According to GGA-PBEsol, Ca substituting for Y (next to 12 Ir, 1 Y and 3 Zr) in Y3ZrIr8 (Cm) (1 in 9) has an a-axis lattice constant of 9.130 Å, a lattice constant b of 5.271 Å, a unit-cell parameter c of 9.128 Å, a mean dopant–neighbour distance over the 16 closest atoms of 3.109 Å and a per-atom volume change ΔV/V0 of -0.071 %.
At the MACE-MPA-0 (machine-learned potential) level, a neutral missing indium atom in Cl6CsInK2 (No. 146) (supercell size: 40 atoms, reference: pure elements) shows a defect formation energy of 6.55 eV.
At the r2SCAN+rVV10 level, an iridium substitutional on tantalum (6-fold site) in B2Ta3 (No. 127) (1 of 18 replaced) shows a substitutional energy of 1.87 eV.
At the r2SCAN meta-GGA level, AgMgSc4Zn2 (No. 166) shows an a-axis lattice constant of 4.823 Å, a unit-cell parameter c of 23.67 Å, a mass per unit volume of 4.625 g/cm3, a mean distance to the closest neighbouring atom of 2.894 Å and a separation of the closest pair of atoms of 2.850 Å.
At the HSE06 hybrid DFT level, GeIr2La (No. 141) shows a density of electronic states g(E) within roughly 0.4 eV on either side of the Fermi level of 0.290 states/eV per atom.
At the r2SCAN meta-GGA level, BaMnP2S8 (No. 147) shows a heat of formation of -0.79 eV/atom.
According to HSE06 hybrid DFT, a 2D sheet of cupric sulfate has an electron affinity χ of 5.54 eV.
According to SOGGA11, GeHfMnRh (No. 216) has a calculated electronic band gap of 0.15 eV.